{"formula": "AlMe2(OiPr) adsorbed on bare bixbyite Y2O3(111)", "case": "coverage 0.52 per nm², intact", "xc": "r2SCAN+rVV10", "shortest bond from adsorbate C to surface Y [Å]": 2.81, "shortest bond from adsorbate O to surface Y [Å]": 2.38, "shortest bond from adsorbate Al to surface O [Å]": 1.78, "largest change in Al-O bond length on adsorption [Å]": 0.129, "largest change in Al-C bond length on adsorption [Å]": 0.086, "largest change in C-H bond length on adsorption [Å]": 0.013}